Simulation summary

largely disordered MoTl gate electrode on a-ZrO2, with 2 interfacial O atoms per nm²
functional: DFT (r2SCAN)
remark: a learned potential made the glass; this method failed its lab check
effective work function (EWF): 4.237 eV

cubic CdSe (100)/cubic CuI (100) junction, fit 2
functional: r2SCAN+rVV10
remark: not checked against measurements
valence band step from CuI to CdSe: -1.59 eV
conduction band step from CuI to CdSe: -2.20 eV

amorphous Y0.6Be0.4O1.3 on 4H-SiC
functional: r2SCAN with hybrid band edges
remark: a learned potential made the glass; this method failed a lab check: barrier for electrons
conduction band offset (Y0.6Be0.4O1.3 minus 4H-SiC): 0.895 eV

WS2 monolayer in contact with Ta (110)
functional: r2SCAN+rVV10 with HSE06 band edges
remark: this method failed a lab check: a barrier's change between two contacts, against spectra
Schottky barrier height for electrons: 0.828 eV
Schottky barrier height for holes: 1.239 eV